DFT results

Compound & Symmetry & Theory & Cell volume per atom [Å³/atom] \\
\hline
MgTiN2 & I41/amd & r²SCAN & 9.7 \\
Ag2SnS2Cl2 & R-3m & r²SCAN & 24.3 \\